Formula  measured  Theory  Computed band-gap energy [eV]
rutile MgF2  band gap 12.0 eV  HSE06+D3(BJ)  9.33